First-principles data

Calculations on Fr4Zn2Cd2SbAs3 (space group Imm2) with DFT (PBEsol) yield an average distance from Sb to its 3 nearest neighbors of 2.677 Å.

Calculations on barium indium antimonide (Ba3In2Sb4) (space group C2/m) with DFT (r2SCAN) yield an average distance from Sb to its 3 nearest neighbors of 3.099 Å.